compound & case & method & remark & result \\
\hline
wurtzite AlN with 8.33% Mg and 8.33% Hf on the cation sublattice & (0001) film at +2% biaxial strain, one quasi-random Al40Mg4Hf4N48 cell, uniform polarization reversal through the layered hexagonal structure & r2SCAN+rVV10 & - & volume per cation site (at the transition state) 19.79 Å³; c/a ratio (at the transition state) 1.351; calculated band gap (at the transition state) 2.4 eV \\
yttrium-doped wurtzite AlN (8.33% of cation sites) & (0001) film at +1% biaxial strain, one quasi-random Al44Y4N48 cell, uniform polarization reversal through the layered hexagonal structure & r2SCAN+rVV10 & - & volume per cation site (at the transition state) 19.75 Å³; c/a ratio (at the transition state) 1.394; calculated band gap (at the transition state) 3.1 eV \\
antipolar orthorhombic Pbca Hf0.5Zr0.5O2 with cation fractions of 6.25% aluminum and 3.12% tungsten & stress-free, one quasi-random Zr15Hf14Al2WO64 cell & r2SCAN+rVV10 & - & volume per cation site 32.75 Å³ \\
Si/C co-substituted wurtzite AlN (2.08% of cation sites Si, 2.08% of anion sites C) & stress-free, one quasi-random Al47SiCN47 cell, lowest unconstrained path found for polarization reversal in 48 formula units & r2SCAN+rVV10 & - & volume per cation site (at the transition state) 21.17 Å³; c/a ratio (at the transition state) 1.622; calculated band gap (at the transition state) 4.2 eV \\
La/V co-substituted Pca2₁ ZrO2 (La on 9.38% of cation sites, V on 9.38% of cation sites) & stress-free, one quasi-random Zr26La3V3O64 cell & r2SCAN+rVV10 & the polar phase is strongly distorted & volume per cation site 35.14 Å³; mean polar displacement of the anions from their fluorite sites 0.187 Å \\
(Be, Sn)-codoped GaN in the rocksalt structure (12.5% and 12.5% of cation sites, respectively) & stress-free, one quasi-random Ga36Be6Sn6N48 cell & r2SCAN+rVV10 & - & volume per cation site 19.46 Å³ \\
Al/Mo co-substituted Pca2₁ HfO2 (Al on 6.25% of cation sites, Mo on 3.12% of cation sites) & stress-free, one quasi-random Hf29Al2MoO64 cell & r2SCAN+rVV10 & - & volume per cation site 32.80 Å³; mean polar displacement of the anions from their fluorite sites 0.252 Å \\
wurtzite AlN with Ca on 8.33% of the cation sites and Hf on 8.33% of the cation sites & (0001) film at +3% biaxial strain, one quasi-random Al40Ca4Hf4N48 cell, lowest unconstrained path found for polarization reversal in 48 formula units & r2SCAN+rVV10 & - & volume per cation site (at the transition state) 23.20 Å³; c/a ratio (at the transition state) 1.492; calculated band gap (at the transition state) 3.0 eV \\
cation–anion codoped Pca2₁ ZrO2 (Sc on 3.12% of cation sites, H on 1.56% of anion sites) & stress-free, one quasi-random Zr31ScO63H cell, uniform polarization reversal with oxygen crossing the cation planes, through Pbcm & r2SCAN+rVV10 & - & volume per cation site (at the transition state) 33.03 Å³; calculated band gap (at the transition state) 4.5 eV \\
(Sr, Hf)-codoped GaN in the rocksalt structure (4.17% and 4.17% of cation sites, respectively) & stress-free, one quasi-random Ga44Sr2Hf2N48 cell & r2SCAN+rVV10 & - & volume per cation site 19.63 Å³ \\
(Mg, Nb)-codoped t-Hf0.5Zr0.5O2 (P42/nmc) with dopants on 6.25% and 12.5% of cation sites, respectively & stress-free, one quasi-random Hf13Zr13Nb4Mg2O64 cell & r2SCAN+rVV10 & the tetragonal cell is distorted, and is tetragonal only on average & volume per cation site 33.15 Å³ \\
layered hexagonal (held flat) AlN with Zn on 16.7% of the cation sites and Ti on 16.7% of the cation sites & clamped to the wurtzite phase's (0001) plane at 0% biaxial strain, one quasi-random Al32Zn8Ti8N48 cell & r2SCAN+rVV10 & - & volume per cation site 19.55 Å³; c/a ratio 1.426; mean in-plane stress (positive if tensile) -28.7 GPa \\
layered hexagonal (held flat) AlN with Zn on 8.33% of the cation sites and Hf on 8.33% of the cation sites & clamped to the wurtzite phase's (0001) plane at 0% biaxial strain, one quasi-random Al40Zn4Hf4N48 cell & r2SCAN+rVV10 & - & volume per cation site 19.59 Å³; c/a ratio 1.431; mean in-plane stress (positive if tensile) -28.5 GPa \\
antipolar orthorhombic (Pbca) HfO2 with Sr on 3.12% of the cation sites and W on 3.12% of the cation sites & stress-free, one quasi-random Hf30SrWO64 cell & r2SCAN+rVV10 & - & volume per cation site 33.10 Å³ \\
Ba-substituted polar orthorhombic Hf0.5Zr0.5O2 with Ba on 3.12% of cation sites and 1.56% of the O sites vacant to compensate it & clamped to the polar phase's (111) plane at +3% biaxial strain, in its own lowest orientation, one quasi-random Zr16Hf15BaO63 cell & r2SCAN+rVV10 & - & volume per cation site 34.99 Å³; mean in-plane stress (positive if tensile) 8.2 GPa \\
antipolar orthorhombic (Pbca) HfO2 with La on 6.25% of the cation sites and compensating vacancies on 1.56% of the O sites & clamped to the polar phase's (111) plane at +3% biaxial strain, in its own lowest orientation, one quasi-random Hf30La2O63 cell & r2SCAN+rVV10 & - & volume per cation site 34.73 Å³; mean in-plane stress (positive if tensile) 8.8 GPa \\
layered hexagonal (held flat) Zn0.67Mg0.33O with Ce on 4.17% of the cation sites and compensating vacancies on 4.17% of the cation sites & stress-free, one quasi-random Zn28Mg16Ce2O48 cell & r2SCAN+rVV10 & - & volume per cation site 22.75 Å³; c/a ratio 1.268 \\
B4-type AlN with 16.7% of its cation sites occupied by Y, columnar dopant ordering along the c axis & stress-free, Al40Y8N48 cell, uniform polarization reversal through the layered hexagonal structure & r2SCAN+rVV10 & - & volume per cation site (at the transition state) 21.97 Å³; c/a ratio (at the transition state) 1.317; calculated band gap (at the transition state) 2.0 eV \\
Sr-substituted polar orthorhombic Hf0.5Zr0.5O2 with Sr on 3.12% of cation sites and 1.56% of the O sites vacant to compensate it & (111) film at 0% biaxial strain, one quasi-random Zr16Hf15SrO63 cell, uniform polarization reversal through the tetragonal structure & r2SCAN+rVV10 & - & volume per cation site (at the transition state) 33.72 Å³; calculated band gap (at the transition state) 4.3 eV \\
Y/Nb co-substituted Pca2₁ HfO2 (Y on 6.25% of cation sites, Nb on 6.25% of cation sites) & (001) film at 0% biaxial strain, one quasi-random Hf28Y2Nb2O64 cell, uniform polarization reversal with the polar and spacer layers swapping roles & r2SCAN+rVV10 & - & volume per cation site (at the transition state) 33.37 Å³; calculated band gap (at the transition state) 3.7 eV \\